r²SCAN+rVV10 predicts that the band of the O-H stretch of OH bonded to Hf and Ta (one mode per cell) at the reacting site after the step Ta-O-H* + HfCl4 → Ta-O-HfCl3* + HCl (earlier: TaCl5 binds at O-H and loses Cl as HCl, then H2O replaces the grafted group's Cl with OH, releasing HCl (four times)) on hydroxylated α-cristobalite SiO$_2$(101) (single silanols, 4.9 OH/nm²) (1.6 nm² cell) (remark: the product may have lower forms) has a mean bond length ⟨r⟩ of the stretching bonds of 0.961 Å and a bond-parallel Cartesian force constant k$_∥$ between the two bonded atoms of 49.5 eV/Å². TASK on r²SCAN geometries predicts that InAlP$_2$ (P-4m2) with 1.56% of the P sites occupied by S (3.4×10²⁰ cm⁻³) (ordered alloy, periodic array of neutral dopants, at the undoped r2SCAN lattice, no spin-orbit coupling) (remark: not checked against measurements; the band is ill-defined at some k-points) has a Fermi-surface band velocity as a fraction of the undoped band's, corrected for folding by the dopant superlattice of 1, a fraction of spectral weight remaining in the unfolded band at the Fermi surface (FS) of 86 %, a S character of the band at the Fermi surface of 2.3 % and a contribution of the replaced host atom to the band at the Fermi surface before doping of 0.7 %. optB88-vdW//rev-vdW-DF2 gives the reaction Si2Cl6* → 2 SiCl3* on Si-terminated NbSi2(10-12) precovered with 3.9 Si per nm² (1.53 nm² cell) (remark: the same calculation in rev-vdW-DF2 missed its lab check on clean surfaces' barriers; the search may have missed a lower arrangement of the layer; the clean surface's value is doubtful; DFT didn't follow the whole path; it binds differently on the clean surface) a transition-state energy relative to that on the clean surface, both referenced to the gas phase of -0.02 eV. r²SCAN with a full core hole gives an O atom (of a hydroxyl; neighbours Zn at 1.92 Å (which has 4 O), Zn at 2.07 Å (4 O), Zn at 2.09 Å (4 O); H at 0.997 Å; 1.0 Å from the defect) at interstitial H (charge +1; as a hydroxyl; nearest metals Zn at 2.3 Å, Zn at 2.4 Å, Zn at 2.5 Å, Zn at 2.7 Å and Zn at 3.0 Å) in amorphous GaZnO_x (Ga/Zn = 1/5) (1 eV broadening, energy scale calibrated to ZnO's measured peak) (remark: such values missed their lab check; a learned potential made the glass) an onset energy of the oxygen K-edge NEXAFS spectrum at the 0.25 Mb level of 533.85 eV, a center of gravity of the O K-edge absorption from 528 to 548 eV of 539.65 eV, an oxygen K-edge absorption peak energy (1st of 2 peaks) of 538.4 eV and an O K-edge XAS peak position (peak 2 of 2) of 544.5 eV.